GaBS2 (P-6m2), +2.4% biaxial strain in the (0001) plane | LDA | total energy per atom referenced to zero strain 12.22 meV atom⁻¹ | mean in-plane stress σ∥ (positive = tensile) 5.032 GPa